DFT results

Compound	Case	Functional	Remark	Energy relative to the polar form [meV per 8-atom cell]
two-dimensional NbOCl2 monolayer with the NbOI2-type lattice	at +2% strain along the halogen-bridged axis with the other axis held, in a form with no polar shift, on the polar form's lattice	r2SCAN	not checked against measurements	53.54